DFT results

* Mn2CoZn in P4mm: DFT-PBEsol (remark: doubtful) cell volume per atom 11 A^3/atom